Q: What does r2SCANh give for tetragonal Ag2CuPS4 (space group I-4)?
A: The calculated min. direct gap is 2.37 eV, the calculated energy gap including spin-orbit interaction is 2.22 eV, the volumetric mass density is 4.56 g/cm^3 and the energy relative to the most stable decomposition products is 8 meV atom⁻¹.

Task: estimate the r2SCAN+D4 result for Bi2SbTe3 (space group P-3m1).
Answer: volumetric mass density 7.40 g/cm^3, energy relative to the most stable decomposition products 11 meV atom⁻¹ and density of states at the Fermi level 0.02 per eV per atom